[HSE06] wurtzite GaN (space group P63mc), interstitial Ti, in the lowest form on its migration path (remark: the supercell may bias an open shell's anisotropy; not checked against measurements): lowest principal elastic dipole moment at charge +3 and E_F = E_v (positive sign: defect expands the lattice) = 14.2 eV, intermediate principal value of the elastic dipole tensor (positive = expansive) for charge state +3, Fermi level at the VBM = 23.5 eV, largest principal value of the elastic dipole tensor in charge state +3 with the Fermi level at the VBM (positive for lattice expansion) = 23.5 eV
[DD-r2SCAN] C (space group Fd-3m), point defect Zn_C, in its lowest form at each charge: lowest principal elastic dipole moment at charge -1 and E_F = E_v (positive sign: defect expands the lattice) = 21.7 eV, intermediate principal value of the elastic dipole tensor (positive = expansive) for charge state -1, Fermi level at the VBM = 34.0 eV, largest principal value of the elastic dipole tensor in charge state -1 with the Fermi level at the VBM (positive for lattice expansion) = 34.0 eV
[DD-r2SCAN] 3C-SiC (space group F-43m), Mg on Si's site, in its lowest form at each charge (remark: not checked against measurements): lowest principal elastic dipole moment at charge -1 and E_F = E_v (positive sign: defect expands the lattice) = 7.0 eV, intermediate principal value of the elastic dipole tensor (positive = expansive) for charge state -1, Fermi level at the VBM = 13.6 eV, largest principal value of the elastic dipole tensor in charge state -1 with the Fermi level at the VBM (positive for lattice expansion) = 13.6 eV
[HSE06] bixbyite In2O3 (space group Ia-3), point defect Mn_i, in the lowest form on its migration path (remark: depends on the cell's size; a rival form or path lies close; the supercell may bias an open shell's anisotropy; not checked against measurements): lowest principal elastic dipole moment at charge +3 and E_F = E_v (positive sign: defect expands the lattice) = 7.7 eV, intermediate principal value of the elastic dipole tensor (positive = expansive) for charge state +3, Fermi level at the VBM = 13.8 eV, largest principal value of the elastic dipole tensor in charge state +3 with the Fermi level at the VBM (positive for lattice expansion) = 19.2 eV
[r2SCAN] HfO2 (space group Pca21), interstitial Au, in the lowest form on its migration path (remark: a rival form or path lies close; not checked against measurements): lowest principal elastic dipole moment at charge +3 and E_F = E_v (positive sign: defect expands the lattice) = 23.9 eV, intermediate principal value of the elastic dipole tensor (positive = expansive) for charge state +3, Fermi level at the VBM = 27.0 eV, largest principal value of the elastic dipole tensor in charge state +3 with the Fermi level at the VBM (positive for lattice expansion) = 48.7 eV
[r2SCAN] ZnGaInO4 (space group P2/m), point defect Hg_Ga, with its cations ordered, in its lowest form at each charge (remark: not checked against measurements): lowest principal elastic dipole moment at charge +1 and E_F = E_v (positive sign: defect expands the lattice) = 12.6 eV, intermediate principal value of the elastic dipole tensor (positive = expansive) for charge state +1, Fermi level at the VBM = 13.1 eV, largest principal value of the elastic dipole tensor in charge state +1 with the Fermi level at the VBM (positive for lattice expansion) = 13.8 eV
[HSE06] rutile SnO2 (space group P42/mnm), Ga on Sn's site next to interstitial H, in its lowest form at each charge (remark: the supercell may bias an open shell's anisotropy; not checked against measurements): lowest principal elastic dipole moment at charge +1 and E_F = E_v (positive sign: defect expands the lattice) = -3.7 eV, intermediate principal value of the elastic dipole tensor (positive = expansive) for charge state +1, Fermi level at the VBM = -1.8 eV, largest principal value of the elastic dipole tensor in charge state +1 with the Fermi level at the VBM (positive for lattice expansion) = 1.1 eV
[HSE06] alpha-quartz SiO2 (space group P3221), interstitial vanadium (V, which isn't a vacancy), in the lowest form on its migration path (remark: the supercell may bias an open shell's anisotropy; not checked against measurements): lowest principal elastic dipole moment at charge +2 and E_F = E_v (positive sign: defect expands the lattice) = -2.2 eV, intermediate principal value of the elastic dipole tensor (positive = expansive) for charge state +2, Fermi level at the VBM = -0.2 eV, largest principal value of the elastic dipole tensor in charge state +2 with the Fermi level at the VBM (positive for lattice expansion) = 4.5 eV
[r2SCAN] beta-Si3N4 (space group P6_3/m), Al_Si-O_i pair, in its lowest form at each charge (remark: not checked against measurements): lowest principal elastic dipole moment at charge -1 and E_F = E_v (positive sign: defect expands the lattice) = 5.3 eV, intermediate principal value of the elastic dipole tensor (positive = expansive) for charge state -1, Fermi level at the VBM = 12.5 eV, largest principal value of the elastic dipole tensor in charge state -1 with the Fermi level at the VBM (positive for lattice expansion) = 14.5 eV
[r2SCAN] β-Ga2O3, point defect Ar_i, in the lowest form on its migration path (remark: not checked against measurements): algebraically smallest eigenvalue of P_ij, the elastic dipole tensor, in the 0 charge state (positive if the crystal expands) = 13.8 eV, middle principal value of the elastic dipole tensor P_ij at q = 0 (positive = expands the crystal) = 21.0 eV, highest principal component of the elastic dipole tensor, P_max (charge state 0, positive for expansion of the host) = 25.6 eV
[r2SCAN] diamond cubic Si (space group Fd-3m), interstitial Ta, in its lowest form at each charge (remark: the spin is unsure): lowest principal elastic dipole moment at charge +1 and E_F = E_v (positive sign: defect expands the lattice) = 5.2 eV, intermediate principal value of the elastic dipole tensor (positive = expansive) for charge state +1, Fermi level at the VBM = 5.2 eV, largest principal value of the elastic dipole tensor in charge state +1 with the Fermi level at the VBM (positive for lattice expansion) = 5.5 eV
[HSE06] hexagonal La2O3 (space group P-3m1), point defect Ni_La, in its lowest form at each charge (remark: the supercell may bias an open shell's anisotropy; not checked against measurements): lowest principal elastic dipole moment at charge -1 and E_F = E_v (positive sign: defect expands the lattice) = -5.3 eV, intermediate principal value of the elastic dipole tensor (positive = expansive) for charge state -1, Fermi level at the VBM = -3.6 eV, largest principal value of the elastic dipole tensor in charge state -1 with the Fermi level at the VBM (positive for lattice expansion) = 1.1 eV
[HSE06] sapphire (Al2O3), point defect Hf_Al, in its lowest form at each charge (remark: not checked against measurements): lowest principal elastic dipole moment at charge -1 and E_F = E_v (positive sign: defect expands the lattice) = 14.9 eV, intermediate principal value of the elastic dipole tensor (positive = expansive) for charge state -1, Fermi level at the VBM = 34.3 eV, largest principal value of the elastic dipole tensor in charge state -1 with the Fermi level at the VBM (positive for lattice expansion) = 34.3 eV
[DD-r2SCAN] baddeleyite (ZrO2), point defect Co_Zr, in its lowest form at each charge (remark: the supercell may bias an open shell's anisotropy; not checked against measurements): lowest principal elastic dipole moment at charge -2 and E_F = E_v (positive sign: defect expands the lattice) = -2.3 eV, intermediate principal value of the elastic dipole tensor (positive = expansive) for charge state -2, Fermi level at the VBM = -0.5 eV, largest principal value of the elastic dipole tensor in charge state -2 with the Fermi level at the VBM (positive for lattice expansion) = 7.7 eV
[r2SCAN] anatase TiO2 (space group I41/amd), interstitial Ga, in the lowest form on its migration path (remark: not checked against measurements): lowest principal elastic dipole moment at charge +3 and E_F = E_v (positive sign: defect expands the lattice) = 11.4 eV, intermediate principal value of the elastic dipole tensor (positive = expansive) for charge state +3, Fermi level at the VBM = 16.6 eV, largest principal value of the elastic dipole tensor in charge state +3 with the Fermi level at the VBM (positive for lattice expansion) = 20.8 eV
[r2SCAN] cubic Sc2O3 (space group Ia-3), point defect Cu_i, in the lowest form on its migration path (remark: a rival form or path lies close; not checked against measurements): lowest principal elastic dipole moment at charge +1 and E_F = E_v (positive sign: defect expands the lattice) = 6.8 eV, intermediate principal value of the elastic dipole tensor (positive = expansive) for charge state +1, Fermi level at the VBM = 9.2 eV, largest principal value of the elastic dipole tensor in charge state +1 with the Fermi level at the VBM (positive for lattice expansion) = 9.2 eV